Calculated properties

monoclinic TaNb4Au (P2/m) by r2SCAN meta-GGA => mean atomic volume 18 Å³/atom